Simulation summary

Pb4As3 (#166) was studied in r²SCAN+rVV10, where its volume equals 28.1 Å³/atom.